RuSi [#221], interstitial I atom, I_Si plus the kicked-out Si atom, p_I2 = 1 bar, competing compounds not considered by RPBE on rescaled r²SCAN geometries (remark: not checked against measurements; the small cell strains the interstitial, raising its energy) → log10 of the iodine solubility (atoms per host atom) at 100 °C -160.6, log10 of the iodine solubility (atoms per host atom) at 400 °C -90.8, log10 of the iodine solubility (atoms per host atom) at 800 °C -58.4